First-principles data

transition-state theory on r2SCAN+rVV10 (no better than guessing on published processes) run on bare TiN(100) vs. a-SiO2, σ(OH) = 4.1 nm⁻², initial uptake of MoCl5 after the inhibitor dichlorodimethylsilane (100 Pa; a full layer wherever it stays), precursor pressure of 10 Pa (remark: this method missed its lab check on sticking probabilities; first steps on ideal surfaces, not a film's selectivity; one patch of a glass that a learned potential made; the slab has a lower form; this approach missed its lab check on selectivity; uptake on SiO2 may be too low; uptake on TiN(100) may be too high) finished: log10 of the uptake rate on TiN(100) over that on SiO2 (250 °C) = 1.0, log10 of the uptake rate on TiN(100) over that on SiO2 (400 °C) = 1.8